Compound	Symmetry	System	Functional	Mean outward shift of the defect site's first shell of neighbours [Å]	Largest shift of a host atom [Å]
Ru2LuSi2	I4/mmm	Lu_Ru (q = 0), 25 atoms per supercell	DFT-PBE	0.243	0.245
NbTaLi2O6	R3	Li_Nb (q = 0), 40 atoms per supercell	DFT-PBE	0.109	0.265
half-Heusler LuNiSb	F-43m	neutral Ni vacancy, 24-atom cell	DFT (r2SCAN)	-0.035	0.129
Ge3Si3N8	P-6	neutral Si vacancy, 42-atom cell	DFT-PBEsol	0.084	0.215
BiNbLi2O6	R3	V_Li (q = 0) (site 2 of 2), 40 atoms per supercell	DFT-PBEsol	0.110	0.216
SnPbS2	R-3m	V_Sn (q = 0), 28 atoms per supercell	DFT-PBE	0.162	0.202
NaAgCl2	P2/m	neutral Ag vacancy (site 2 of 2), 24-atom cell	DFT-PBE	0.091	0.352
NbHfBa2O6	P4/mmm	V_O (q = 0) (next to 1 Hf and 1 Nb), 30 atoms per supercell	DFT-PBEsol	0.008	0.043
AlGaAsSb	Pm	Al_As (q = 0) (site 1 of 4), 32 atoms per supercell	DFT-PBEsol	0.033	0.088
wurtzite ZnSe	P63mc	neutral Zn-on-Se antisite, 36-atom cell	DFT-PBE	0.068	0.117
ScBi2FeO6	R3	neutral Bi vacancy (site 1 of 2), 30-atom cell	DFT-PBE	0.203	0.288
Fe6GaBi	P-6m2	neutral Fe vacancy (site 1 of 2), 24-atom cell	DFT-PBEsol	0.004	0.204
SnGe3	Pmn21	V_Ge (q = 0) (site 5 of 6), 32 atoms per supercell	DFT (r2SCAN)	-0.267	0.377
MoSi2-type CuHf2	I4/mmm	V_Cu (q = 0), 27 atoms per supercell	DFT (r2SCAN)	0.017	0.110
Nb2TiHfN4	Pmm2	V_Ti (q = 0), 32 atoms per supercell	DFT-PBEsol	0.087	0.103
GaIn3Sb4	R3m	In_Sb (q = 0) (site 4 of 4), 32 atoms per supercell	DFT (r2SCAN)	-0.015	0.051
SiGe2N4	P21/m	V_Si (q = 0), 28 atoms per supercell	DFT-PBEsol	0.048	0.227
Al9NbTaTi	Fmm2	V_Al (q = 0) (next to 8 Al, 1 Nb, 2 Ta and 1 Ti), 36 atoms per supercell	DFT (r2SCAN)	-0.022	0.056
MoSnS4	P-6m2	V_Mo (q = 0), biaxially strained by +2.4% in the (0001) plane, cell of 24 atoms	rev-vdW-DF2	0.152	0.171
ZnCdMg2O4	R-3m	V_Zn (q = 0), 32 atoms per supercell	DFT-PBEsol	0.103	0.113
rutile tin dioxide	P42/mnm	V_Sn (q = 0), biaxially strained by +3% in the (001) plane, cell of 24 atoms	DFT-PBE	0.140	0.162
Ga6P5As	P3m1	neutral P vacancy (site 2 of 5), 36-atom cell	DFT-PBEsol	-0.276	0.639
lead tetrafluoride (PbF4)	I4/mmm	V_F (q = 0) (1-fold site), 25 atoms per supercell	PBE+D3(BJ)	0.486	0.563
L12 FePd3	-	Fe_Pd (q = 0), 32 atoms per supercell	DFT-PBEsol	-0.032	0.048
Ag3Zn	Pm-3m	neutral Zn-on-Ag antisite, 32-atom cell	DFT-PBEsol	-0.020	0.049
AlGa5As6	P3m1	Al_Ga (q = 0) (site 3 of 5), 36 atoms per supercell	DFT-PBEsol	-0.004	0.008
PbMgO2	P4mm	V_Pb (q = 0), 32 atoms per supercell	PBE+D3(BJ)	0.557	1.049
Al4ZnMgO8	F-43m	V_O (q = 0) (next to 3 Al and 1 Mg), 28 atoms per supercell	DFT-PBE	-0.047	0.182
Mo2WTaS8	Pmm2	Ta_Mo (q = 0) (site 1 of 2), 24 atoms per supercell	r2SCAN+rVV10	0.025	0.040
Ti6Hf2CN7	I4/mmm	V_N (q = 0) (site 2 of 3), 32 atoms per supercell	DFT-PBEsol	0.042	0.070
Nb2Zr3HfN6	P-6m2	Zr_Hf (q = 0), 48 atoms per supercell	DFT (r2SCAN)	0.019	0.019
AlGaAs2	Cm	As_Al (q = 0) (site 1 of 2), 32-atom supercell under -0.8% (100) biaxial strain ({0001} of the parent hexagonal lattice)	DFT-PBEsol	0.110	0.132